Mg5In2Sn2, (001) slab, ≈12-Å-thick layer, indices in the ordered crystal's lattice basis by HISS (remark: doubtful) -> density of electronic states g(E) within roughly 0.2 eV on either side of the Fermi level 0.310 states/eV per atom
PdAu2Sn6 (space group C2/m), (100) facet, 20.2 Å thick layer by r²SCAN -> density of electronic states g(E) within roughly 0.2 eV on either side of the Fermi level 0.434 states/eV per atom
MnPd4 (space group I4/m) by HLE17 (remark: not the ground state) -> density of electronic states g(E) within roughly 0.2 eV on either side of the Fermi level 0.587 states/eV per atom, spin polarization near the Fermi level -19.76 %, maximum spin magnetic moment on a single atom 4.374 μ_B
Nb2V2C3 (space group C2/m), (001) facet, 10.0 Å thick layer by GGA-PBEsol -> density of electronic states g(E) within roughly 0.2 eV on either side of the Fermi level 0.550 states/eV per atom
Nb2S (space group P4/nmm), (100) facet, 8.3 Å thick layer by r²SCAN -> density of electronic states g(E) within roughly 0.2 eV on either side of the Fermi level 0.605 states/eV per atom
Au2Zn3 (space group Fdd2), (100) surface, 9.2 Å film by mBEEF -> density of electronic states g(E) within roughly 0.2 eV on either side of the Fermi level 0.301 states/eV per atom
Ti3Zn2Ga (space group Cmmm), (100) facet, 4.0 Å thick layer by r²SCAN -> density of electronic states g(E) within roughly 0.2 eV on either side of the Fermi level 1.918 states/eV per atom
Hf6ZnSn2, (10-10) slab, ≈13-Å-thick layer with the outermost Sn substituted by In, indices in the ordered crystal's lattice basis by HSE (remark: doubtful: the average over energy may be far from the value at the Fermi level itself, and can even change the other way) -> density of electronic states g(E) within roughly 0.2 eV on either side of the Fermi level 0.856 states/eV per atom
AlSn4 (space group Ccce), (001) facet, 9.9 Å thick layer by r²SCAN -> density of electronic states g(E) within roughly 0.2 eV on either side of the Fermi level 0.422 states/eV per atom
Ba2AuO4 (space group I4/mmm), (001) facet, 19.3 Å thick layer by HSE -> density of electronic states g(E) within roughly 0.2 eV on either side of the Fermi level 0.049 states/eV per atom
Rh2CuAl3 (space group P4/mmm), (101) facet, 11.2 Å thick layer by vdW-DF-cx -> density of electronic states g(E) within roughly 0.2 eV on either side of the Fermi level 0.394 states/eV per atom
TiW8 (space group I4/mmm), (110) facet, 13.4 Å thick layer by r2SCAN+rVV10 -> density of electronic states g(E) within roughly 0.2 eV on either side of the Fermi level 0.446 states/eV per atom
Ca2PtAu (space group P4/mmm), (110) facet, 5.0 Å thick layer by HSE (remark: doubtful) -> density of electronic states g(E) within roughly 0.2 eV on either side of the Fermi level 0.339 states/eV per atom
ScPtGaAl (space group Cmc21) by r2SCAN+SOC -> density of electronic states g(E) within roughly 0.2 eV on either side of the Fermi level 0.364 states/eV per atom
Zn4Al (space group R-3m) by HSEsol -> density of electronic states g(E) within roughly 0.2 eV on either side of the Fermi level 0.255 states/eV per atom
Pd2Ni (space group Immm), (110) facet, 10.8 Å thick layer by r2SCAN+rVV10 -> density of electronic states g(E) within roughly 0.2 eV on either side of the Fermi level 0.799 states/eV per atom, spin polarization near the Fermi level -65.46 %, maximum spin magnetic moment on a single atom 1.197 μ_B
Sc3Zn4Si2 (space group P-62m), (10-10) facet, 22.2 Å thick layer by GGA-PBEsol -> density of electronic states g(E) within roughly 0.2 eV on either side of the Fermi level 0.380 states/eV per atom
Au2Cu, (001) slab, roughly 11 Å in thickness, outermost Au sites occupied by Zn by OFR2 -> density of electronic states g(E) within roughly 0.2 eV on either side of the Fermi level 0.306 states/eV per atom
ZrRh2 (space group Pnma), (100) facet, 11.1 Å thick layer by GGA-PBEsol -> density of electronic states g(E) within roughly 0.2 eV on either side of the Fermi level 0.846 states/eV per atom
La2RuSi (space group R3m), (11-20) facet, 6.3 Å thick layer by r2SCAN+SOC -> density of electronic states g(E) within roughly 0.2 eV on either side of the Fermi level 0.750 states/eV per atom
FeRh5Ga4 (space group P4/mmm) by GGA-PBEsol -> density of electronic states g(E) within roughly 0.2 eV on either side of the Fermi level 0.471 states/eV per atom, spin polarization near the Fermi level -47.07 %, isotropic shear modulus μ (Hill approximation) 78.13 GPa, isotropic Young's modulus in the Voigt–Reuss–Hill (VRH) scheme 209.0 GPa, elastic tensor component C11 289.2 GPa, elastic tensor component C12 174.1 GPa
Nb5W4 (space group I4/mmm), (110) facet, 13.7 Å thick layer by r2SCAN+SOC -> density of electronic states g(E) within roughly 0.2 eV on either side of the Fermi level 0.854 states/eV per atom
Zr4C3P (space group R-3m), (11-20) surface, 8.4 Å film by HSE -> density of electronic states g(E) within roughly 0.2 eV on either side of the Fermi level 0.235 states/eV per atom
Mg3Y3Cu2Ga (space group P-62m), (10-10) facet, 12.9 Å thick layer by GGA-PBEsol -> density of electronic states g(E) within roughly 0.2 eV on either side of the Fermi level 0.761 states/eV per atom
SrNiGa3 (space group I4mm) by GGA-PBEsol -> density of electronic states g(E) within roughly 0.2 eV on either side of the Fermi level 0.505 states/eV per atom
ScRhCuAl (space group F-43m), (110) facet, 13.1 Å thick layer by SG4 -> density of electronic states g(E) within roughly 0.2 eV on either side of the Fermi level 0.601 states/eV per atom
OsOF3 (space group Cmcm), two-dimensional crystal, 1 monolayer by rVV10 (remark: doubtful: the average over energy may be far from the value at the Fermi level itself, and can even change the other way) -> density of electronic states g(E) within roughly 0.2 eV on either side of the Fermi level 0.202 states/eV per atom
Zr3CAs (space group Cmcm), (110) facet, 13.3 Å thick layer by r²SCAN -> density of electronic states g(E) within roughly 0.2 eV on either side of the Fermi level 0.598 states/eV per atom
WTiSi2C4 (space group P3m1), (11-20) facet, 7.9 Å thick layer by rev-vdW-DF2 -> density of electronic states g(E) within roughly 0.2 eV on either side of the Fermi level 0.288 states/eV per atom
Ag2Cu7 (space group I4/mmm), (001) facet, 15.2 Å thick layer by r²SCAN -> density of electronic states g(E) within roughly 0.2 eV on either side of the Fermi level 0.302 states/eV per atom
TiVMoCo (space group P4mm), (110) facet, 6.4 Å thick layer by HSE -> density of electronic states g(E) within roughly 0.2 eV on either side of the Fermi level 0.719 states/eV per atom
Au8Ge (space group I4/mmm), (110) facet, 6.2 Å thick layer by r²SCAN (remark: doubtful) -> density of electronic states g(E) within roughly 0.2 eV on either side of the Fermi level 0.361 states/eV per atom